Task: estimate the RPBE//rev-vdW-DF2 result for the reaction Ru(acac)2(CO)2* + H* → Ru(acac)(CO)2* + Hacac* on Ru(0001) precovered with 5.0 H per nm² (1.59 nm² cell, Hacac: acetylacetone (enol), acac: acetylacetonate) (remark: the search may have missed a lower arrangement of the layer; only an estimate, as no saddle converged).
Answer: activation barrier from reactants adsorbed at infinite separation 1.25 eV